am-InGaZnO$_4$, Zn atom (bonded to 4 O; 3.78 Å from the defect) at interstitial H (charge -1; as a hydroxyl; nearest metals Ga at 2.4 Å, In at 2.6 Å, Ga at 2.7 Å, Zn at 2.8 Å and In at 3.3 Å) | r²SCAN (remark: such values missed their lab check; a learned potential made the glass; it may ionize in a larger cell; metals trap two of the electrons, and in HSE06 such forms are almost never as stable as charge +1) | quadrupole coupling C_Q of ⁶⁷Zn: 28.8 MHz | field-gradient asymmetry η: 0.46